Calculated properties

RPBE//r²SCAN+rVV10 gives the reaction O-SiHCl2* + NH3 → O-SiHCl(NH2)* + HCl (co-reactant's ligand exchange; following O-H* + SiHCl3 → O-SiHCl2* + HCl; the grafted Si is bonded to one O of the surface) on low-cristobalite SiO₂(101) with 4.9 single silanol groups per square nanometre (1.63 nm² cell) (remark: not checked against measurements) an E_ads before reaction (negative = bound) of -0.11 eV, a reaction energy ΔE, separated reactants → separated products of 0.27 eV, an E_rxn at the most stable site found (separated products vs. separated reactants) of 0.17 eV, a reaction energy ΔE, separated reactants → adsorbed products (before desorption) of 0.15 eV and a desorption energy of the gaseous product of 0.12 eV.
r²SCAN+rVV10 gives the etch step (*N)2(*NH)GeF + H2O(g) → (*N)2GeF(OH)···*NH2 (H2O adding across the Ge-N back bond (to *NH); Ge in place of the reacting Si atom) on NH₂/NH-terminated β-Si₃N₄(0001) (6.0 NH₂/nm², 6.0 NH/nm²) (1.50 nm² cell) (remark: not checked against measurements) an adsorption energy E_ads before reaction (negative = exothermic) of -0.49 eV and a product energy relative to the separated reactants of 0.11 eV.
rev-vdW-DF2//r²SCAN+rVV10 gives the reaction AsH3(g) → AsH2* + H* (dissociative adsorption; AsH2 goes to the Si atom and H to the Ge atom) at the two atoms of one dimer (bare Si and bare Ge) on bare Si(001)-2×1 surface (2.36 nm² cell) (remark: not checked against measurements) an E_ads before reaction (negative = bound) of -0.91 eV and a reaction energy from separated reactants to product of -1.79 eV.
rev-vdW-DF2//r²SCAN+rVV10 predicts that the etch step F2(g) → F (on a further Si and a further Si) + F (on the site's neighbour Si), with the surface's Si-Si parted (the first reaction of F2 near the Si-Si dimer bond of (*O)2(*SiF)SiF; O inserted in two of its back bonds) on Si(100)-(2×1):F with one F per dimer atom (1.18 nm² cell) (remark: not checked against measurements) has an adsorption energy E_ads before reaction (negative = exothermic) of -0.10 eV and a product energy relative to the separated reactants of -6.33 eV.